Calculated properties

1. LuSi2NbO8 [I-4]: HSE06 hybrid DFT calculated widest gap near the Fermi level 4.350 eV, calculated gap between filled and empty levels 4.350 eV
2. ordered NaBr0.2I0.8 [I4/mmm], (001) face, film thickness 15.8 Å: optPBE-vdW ionization energy 6.17 eV
3. zinc silicate-II, manganese substituting for zinc, 1 of 12 replaced: DFT (PBEsol) substitution energy 0.49 eV
4. MoTi2C2Si [P-6m2]: HSE06 hybrid DFT density of states within about 0.4 eV of the Fermi level 0.326 states/eV per atom
5. HfZr3NbN5 [I4mm], (110) surface, 9.0 Å film: r²SCAN+D3(BJ) work function 2.20 eV
6. Ge3Bi2S6 [R3m], neutral sulfur monovacancy (site 1 of 6), 33 atoms/cell: DFT-LDA density of states within about 0.4 eV of the Fermi level 0.241 states/eV per atom
7. FeLiCsS2 [Cmme]: DFT (PBEsol) largest spin moment on one atom 3.191 μB
8. SnTl2HgI4 [C2/m], (010) face, film thickness 9.3 Å: MACE-MPA-0 (machine-learned potential) surface energy 0.09 J/m2
9. Sr3GaSb3 [P21/c], Zn substituting for Ga (site 1 of 2), 1 in 8: r2SCAN meta-GGA lattice constant a 11.79 Å, lattice constant b 14.57 Å, lattice constant c 13.54 Å, mean distance from the doped site to its 4 nearest neighbours 2.761 Å, change in volume per atom -0.243 %
10. BiSrO3 [R3], nitrogen substituting for oxygen (site 1 of 2), 4.17% N doping: HSE06 hybrid DFT calculated gap between filled and empty levels 1.316 eV, net spin moment of the cell 1 μB, largest spin moment on one atom 0.328 μB
11. ZrLi2K2Te4 [C222], vanadium substituting for zirconium, 1 of 4 replaced: DFT (PBEsol) net spin moment of the cell 1 μB, largest spin moment on one atom 1.063 μB
12. Ga2Ti [I41/amd], (001) face, film thickness 18.1 Å: OFR2 calculated band gap 0.00 eV